Simulation summary

am-InGaZnO4, O atom (of a hydroxyl; neighbours Ga at 1.90 Å (which has 4 O), In at 2.17 Å (5 O); H at 0.981 Å; 0.98 Å from the defect) at interstitial H (charge +1; as a hydroxyl; nearest metals Ga at 2.5 Å, Ga at 2.6 Å, In at 2.6 Å, Ga at 2.9 Å and Zn at 3.1 Å)
functional: LAK with a full core hole on r2SCAN geometries
remark: such values missed their lab check; a learned potential made the glass
change in oxygen K-edge X-ray absorption onset energy from that of the same atom without the defect: 2.87 eV
change in oxygen K-edge X-ray absorption centroid energy from that of the same atom without the defect: 1.08 eV